{"compound": "β-Si3N4", "space_group": "P63/m", "system": "Ge on Si's site next to P on Si's site, charge -1", "method": "r2SCAN", "Bader effective charge of an individual N atom at a distance of 0.9 Å from the defect center [e]": -1.99, "Bader effective charge of an individual N atom at a distance of 1.9 Å from the defect center [e]": -2.25, "2-atom average of the N net atomic charge (Bader) at 2.5 Å from the defect center [e]": -2.23, "Bader effective charge of an individual N atom at a distance of 2.6 Å from the defect center [e]": -2.13, "2-atom average of the Si net atomic charge (Bader) at 2.6 Å from the defect center [e]": 3.11, "Bader effective charge of an individual N atom at a distance of 3.0 Å from the defect center [e]": -2.09}
{"compound": "V_O near the interfaces of a HfO₂/SiO₂ bilayer on Si(001)", "system": "0.3 Å into the Si from interface 1, the upper (001) face of Si against SiO2, total charge 0, reaction: Si-Si + HF → Si-F + H-Si", "method": "r2SCAN", "remark": "one path at one site in one model; not checked against measurements", "initial-state energy relative to the isolated neutral site and gas-phase HF [eV]": 0.10, "ΔETS vs. neutral site + HF(g) [eV]": 1.27, "energy change from the isolated neutral site and gaseous HF to the final state [eV]": -0.40}